First-principles data

InGaZnO₄ (space group R3m) with 4% Ti substitution on the Zn sublattice (4.9×10²⁰ cm⁻³) (Ga and Zn ordered into separate layers, periodic impurities in the neutral charge state, lattice vectors from r2SCAN before doping, SOC off) was studied in TASK on r2SCAN geometries (remark: not checked against measurements), where its mean energy of the second-lowest Ti d level in the conduction band above the valence band edge equals 5.01 eV, its second-lowest Ti d resonant band minimum in the conduction band relative to the VBM equals 4.88 eV, its upper edge of the second-lowest titanium d level in the conduction band above the valence-band maximum equals 5.10 eV, its percent occupancy of the second-lowest Ti d resonant level in the conduction band equals 0.0 % and its on-site Ti contribution to the second-lowest Ti d state in the conduction band equals 57 %.